Computed values

C<sub>12</sub>H<sub>11</sub>BrO<sub>4</sub> (space group P-1, triclinic) by r2SCAN+rVV10 -> C45 0.3 GPa, C46 0.2 GPa, C56 -3.1 GPa
ScMnSb2 (space group P4/nmm) by r²SCAN -> C11 121 GPa, C12 61.5 GPa, C13 36.9 GPa, C33 106 GPa, C44 36.2 GPa, C66 55.5 GPa
C<sub>12</sub>H<sub>16</sub>CoN<sub>2</sub>O<sub>8</sub> (space group Imm2, orthorhombic) by r2SCAN+rVV10 -> C11 68.3 GPa, C12 13.8 GPa, C13 24.4 GPa, C22 42.0 GPa, C23 26.2 GPa, C33 107 GPa
Ag4GaAl3 (space group C2/m) by r²SCAN -> C11 187 GPa, C12 67.2 GPa, C13 60.7 GPa, C22 117 GPa, C23 93.2 GPa, C33 124 GPa
Pt<sub>2</sub>PdIn (space group P4/mmm, tetragonal) by r²SCAN -> C11 246 GPa, C12 185 GPa, C13 170 GPa, C33 245 GPa, C44 69.4 GPa, C66 90.7 GPa
Bi<sub>4</sub>V<sub>2</sub>O<sub>11</sub> (space group P2<sub>1</sub>/c, monoclinic) by r²SCAN -> C44 23.0 GPa, C55 40.1 GPa, C66 37.1 GPa, C15 -25.4 GPa, C25 -1.9 GPa, C35 6.0 GPa
AgGaSnSe4 (space group I-4) by r2SCAN+rVV10 -> C16 -0.4 GPa
InAl<sub>2</sub>Sb<sub>3</sub> (space group Cc, monoclinic) by r2SCAN+rVV10 -> C11 97.0 GPa, C12 34.8 GPa, C13 28.8 GPa, C22 97.4 GPa, C23 28.9 GPa, C33 103 GPa
CuTa<sub>2</sub>F<sub>12</sub> (space group P-1, triclinic) by r2SCAN+rVV10 -> C45 0.3 GPa, C46 2.8 GPa, C56 -4.4 GPa
Sc<sub>3</sub>PtGa<sub>2</sub> (space group P4/mmm, tetragonal) by r²SCAN -> C11 139 GPa, C12 89.9 GPa, C13 80.7 GPa, C33 124 GPa, C44 66.9 GPa, C66 67.5 GPa
O4 Ru1 Sb1 (space group I4_1md, No. 109) by r²SCAN -> C11 471 GPa, C12 23.2 GPa, C13 150 GPa, C33 497 GPa, C44 99.8 GPa, C66 34.4 GPa
Ti<sub>4</sub>GeC<sub>2</sub>P (space group P-6m2, hexagonal) by r²SCAN -> C11 318 GPa, C12 87.9 GPa, C13 111 GPa, C33 337 GPa, C44 145 GPa
BaLa<sub>3</sub>Ir (space group C2/m, monoclinic) by r²SCAN -> C46 -1.5 GPa
CaLa<sub>2</sub>As<sub>2</sub> (space group P4/mbm, tetragonal) by r2SCAN+rVV10 -> C11 110 GPa, C12 35.4 GPa, C13 36.0 GPa, C33 128 GPa, C44 39.4 GPa, C66 43.4 GPa
BaSrAuZn (space group Amm2, orthorhombic) by r²SCAN -> C44 11.6 GPa, C55 13.0 GPa, C66 10.4 GPa
Ta<sub>3</sub>V<sub>3</sub>Ir<sub>2</sub> (space group R32, rhombohedral) by r²SCAN -> C11 422 GPa, C12 163 GPa, C13 183 GPa, C33 396 GPa, C44 153 GPa, C14 34.3 GPa
Cr<sub>2</sub>F<sub>7</sub> (space group Imma, orthorhombic) by r2SCAN+U -> C44 27.6 GPa, C55 25.1 GPa, C66 46.3 GPa
TaRuS4 (space group Amm2) by r2SCAN+rVV10 (remark: elastically unstable) -> C11 200 GPa, C12 20.6 GPa, C13 49.0 GPa, C22 44.2 GPa, C23 8.0 GPa, C33 191 GPa
CaScMgIn (space group F-43m, cubic) by r²SCAN -> C11 65.9 GPa, C12 37.9 GPa, C44 49.5 GPa
La2Al3Ge (space group Pmm2) by r²SCAN -> C11 159 GPa, C12 38.4 GPa, C13 41.8 GPa, C22 94.7 GPa, C23 38.4 GPa, C33 163 GPa
NbPd<sub>6</sub>Au (space group P4/mmm, tetragonal) by r²SCAN -> C11 248 GPa, C12 168 GPa, C13 155 GPa, C33 248 GPa, C44 87.7 GPa, C66 104 GPa
SrPt4As6 (space group C2/c) by r²SCAN -> C11 199 GPa, C12 109 GPa, C13 60.9 GPa, C22 219 GPa, C23 70.9 GPa, C33 247 GPa
SrPd<sub>4</sub>Pt (space group Cmmm, orthorhombic) by r²SCAN -> C44 63.7 GPa, C55 52.1 GPa, C66 52.8 GPa
Ge6 Mn6 Y1 (space group P6/mmm, No. 191) by r²SCAN -> C11 262 GPa, C12 63.6 GPa, C13 56.1 GPa, C33 317 GPa, C44 82.9 GPa